Computed values

| compound | space group | system | method | remark | defect formation enthalpy with the Fermi energy at midgap [eV] |
|---|---|---|---|---|---|
| Bi4Ni4Hf3 | I-42m | Hf vacancy defect (Vac_{Hf}), Wyckoff position 4d (0, 0.5, 0.25), growth conditions most favorable for the defect | r²SCAN with HSE06 band edges | further charges may be stable | 2.71 |
| wolframite TaInO4 | P2/c | O interstitial (O_{i}), in the growth regime where the defect forms most readily | r²SCAN with HSE06 band edges | - | 3.09 |
| Al2CS | I-42d | Co on Al's site, in the growth that favours it most | r²SCAN with HSE06 band edges | - | 3.08 |
| CuBiO2 | P21/m | Bi interstitial (Bi_{i}), in the growth regime where the defect forms most readily | r²SCAN+rVV10 with HSE06 band edges | further charges may be stable | 2.60 |